{"formula": "AgCuPbSiTe4", "sg": "No. 82", "xc": "HSE", "V/N [Å^3/atom]": 31.9}
{"formula": "CuNbO3", "sg": "C2/m", "case": "+1.5% biaxial strain in the (100) plane", "xc": "r²SCAN", "remark": "doubtful", "static dielectric constant κ": 17.9}
{"formula": "CuSn intermetallic", "sg": "No. 191", "xc": "HSE", "N(E) within ~0.2 eV of EF [states/eV per atom]": 0.336}
{"formula": "Nb2Pt intermetallic", "sg": "No. 140", "case": "+1.6% equibiaxial strain in (001), other strain components zero", "xc": "GGA-PBEsol", "softest optical mode frequency at q = 0 (negative if unstable) [1/cm]": 86.20}
{"formula": "W3MoC4", "sg": "Cmm2", "xc": "mBEEF", "enthalpy of formation [eV atom⁻¹]": -0.10}
{"formula": "AlBAsSb", "sg": "R3m", "case": "at 2 GPa", "xc": "HSEsol", "N(E) within ~0.2 eV of EF [states/eV per atom]": 0.232, "average Fermi velocity [10⁵ m/s]": 11.72}
{"formula": "Zr2Pt2Se7Te", "sg": "P3m1", "case": "+0.5% uniaxial strain along [1-100]", "xc": "rVV10", "V/N [Å^3/atom]": 24.8}
{"formula": "calcium indium fluoride (CaInF6)", "sg": "No. 225", "xc": "r²SCAN", "softest optical mode frequency at q = 0 (negative if unstable) [1/cm]": 27.54}
{"formula": "CuPt-type In0.5Al0.5P", "case": "at p = 3 GPa", "xc": "r²SCAN", "remark": "without LO-TO splitting", "top zone-centre optical mode [1/cm]": 443}
{"formula": "titanium yttrium nitride (TiY3N4)", "sg": "No. 6", "xc": "GGA-PBEsol", "θD^el [K]": 411.6}
{"formula": "BeCd5Te6", "sg": "R3", "xc": "GGA-PBEsol", "enthalpy of formation [eV atom⁻¹]": -0.35}
{"formula": "K3SbTe4", "sg": "No. 217", "xc": "HSE", "calculated smallest direct gap [eV]": 0.947}